Computed values

Compound & Symmetry & System & Method & Result \\
\hline
FeTaS$_4$ & #187 & - & PBE+D3(BJ) & density of states within about 0.2 eV of the Fermi level 0.637 states/eV per atom; spin polarisation near the Fermi level -16.01 %; largest spin moment on one atom 1.502 μB \\
ZrGe3O8 & Cmmm & - & PBEsol & static permittivity 33.8 \\
CdBeSSe & Pmm2 & - & LDA & mean electron mass 0.17 m_e \\
defect chalcopyrite CdAl$_2$S$_4$ & #82 & P = 4 GPa & PBEsol & lowest optical phonon at the zone centre (negative if imaginary) 88.74 cm⁻¹; mean electronic relative permittivity 5.641; long-wavelength refractive index (mean over directions) 2.375; birefringence (extraordinary less ordinary index) -0.028 \\
Rb2Ni3Ge5O14 & P-1 & - & PBE+U & volume 13.7 Å³/atom \\
TbNi12ZnIn2 & Pmm2 & - & PBE & energy of formation -0.12 eV/atom \\
SrAl$_2$HfO$_6$ & #155 & - & PBEsol & volume 10.2 Å³/atom \\
InGaO$_3$ & #148 & under uniaxial strain of +0.8% in the [0001] direction & SevenNet-0 (machine-learned potential) & energy relative to the unstrained cell 0.420 meV/atom; uniaxial stress, positive in tension 1.454 GPa \\
P & #64 & - & LDA & lowest optical phonon at the zone centre (negative if imaginary) 89.19 cm⁻¹ \\
SnGe2Te3 & P-3m1 & +3% uniaxial strain along [11-20] & PBEsol & energy relative to the unstrained cell 5.544 meV/atom; uniaxial stress, positive in tension 2.154 GPa \\
BaSrZr$_2$O$_6$ & #225 & - & PBEsol & Poisson's ratio (Hill average) 0.254; longitudinal speed of sound in a polycrystal 7.098 km/s; transverse speed of sound in a polycrystal 4.076 km/s; elastic Debye temperature 554.2 K \\
PdPt2 & Immm & - & PET-OMat-S (machine-learned potential) & volume 15.5 Å³/atom \\